Q: What does HSE06 on r2SCAN+rVV10 geometries give for monolayer CuInP$_2$S$_6$ in the CuInP$_2$S$_6$-type structure (relaxed from a polar start, dipole pointing up) (remark: not checked against measurements; another form is lower than the polar one)?
A: The valence band maximum relative to the vacuum above (at K) is -6.535 eV and the conduction band minimum relative to the vacuum above (at Γ) is -3.692 eV.

Q: What does LDA give for a bilayer of α-In2Se3-type In2S3 (fourfold side down) in AbBcA CaAbC stacking (bottom-up stacking notation, uppercase anions) (remark: not checked against measurements; rough, as the gap is nearly or fully closed; a layer's own planes slip at some shifts, so it may keep its form only by symmetry)?
A: The valence band maximum relative to the vacuum above is -7.172 eV and the conduction band minimum relative to the vacuum above is -7.212 eV.

Task: estimate the optB86b-vdW result for monolayer H-WTe2 on a polar monolayer of α-In2Se3 (2×2 on √3×√3 cells, rotated by 30°, the polar layer strained to fit, the polar layer's dipole towards H-WTe2, which lies on its fourfold side) (remark: not checked against measurements).
Answer: valence band maximum relative to the vacuum above -4.865 eV and conduction band minimum relative to the vacuum above -4.278 eV

Q: What does HSE06 on r2SCAN+rVV10 geometries give for monolayer ZrSe2 on a polar monolayer of α-In2Se3-type In2S3 (1×1 on 1×1 cells, the polar layer strained to fit, the polar layer's dipole towards ZrSe2, which lies on its fourfold side) (remark: not checked against measurements)?
A: The valence band maximum relative to the vacuum above (at 0.12 of the way from Γ to M) is -5.913 eV, the share of the valence band maximum on layer 1 from the bottom is 100 %, the share of the valence band maximum on layer 2 from the bottom is 0.00 %, the conduction band minimum relative to the vacuum above (at M) is -5.013 eV, the share of the conduction band minimum on layer 1 from the bottom is 1 % and the share of the conduction band minimum on layer 2 from the bottom is 99 %.